Simulation summary

Calculations on H* on Mo(321) with 6.3 pre-adsorbed Br* per nm² (cell cross-section 1.11 nm^2) with optB88-vdW//rev-vdW-DF2 (remark: the same calculation in rev-vdW-DF2 missed its lab check on clean surfaces) yield a formation energy (against H2(g)) of -0.61 eV and a change in adsorption energy from the clean surface (positive if weaker) of 0.15 eV.